Simulation summary

PBE+D2 run on tetragonal Al2MnNi [P4/mmm, tetragonal] (remark: doubtful: it includes the strain energy of another functional's geometry) finished: E_form = -0.46 eV/atom
PBEsol run on tetragonal In2GaAlSb2As2 [P-4m2, tetragonal], superlattice with a 4 + 4 repeat finished: E_form = -0.16 eV/atom
PBEsol run on rhombohedral ordered MgS0.5Se0.5 [R3m, rhombohedral] finished: E_form = -1.30 eV/atom
rev-vdW-DF2 run on HfSTe [C2/m] finished: E_form = -1.25 eV/atom
r2SCAN+D3(BJ) run on RbCuS2 [Cmcm] (remark: doubtful: it includes the strain energy of another functional's geometry) finished: E_form = -0.70 eV/atom
SCAN run on monoclinic NbPbSi2C2Sn2 [Pm, monoclinic], superlattice with a 1 + 1 repeat finished: E_form = 0.25 eV/atom
SevenNet-0 (machine-learned potential) run on zinc-blende aluminum phosphide [F-43m, cubic] finished: E_form = -0.65 eV/atom; vs measured: formation enthalpy = -164.4 kJ/mol (zincblende, 298.15 K)
PBEsol run on monoclinic MgCdPbZnTe4 [Cm, monoclinic], superlattice with a 2 + 2 repeat finished: E_form = -0.36 eV/atom
PBE+D3(BJ) run on trigonal WMoSe2S2 [P3m1, trigonal], superlattice with a 2 + 2 repeat finished: E_form = -0.80 eV/atom
PET-MAD-S 1.6+D3(BJ) (machine-learned potential) run on Ti2Pt2GeSi [P-4m2] finished: E_form = -1.00 eV/atom
LAK run on tetragonal TiSnSe4 [I-4, tetragonal], superlattice with a 1 + 1 repeat (remark: doubtful: it includes the strain energy of another functional's geometry) finished: E_form = -0.65 eV/atom
PBE+D3(BJ) run on BeSiCS, sheet finished: E_form = 0.18 eV/atom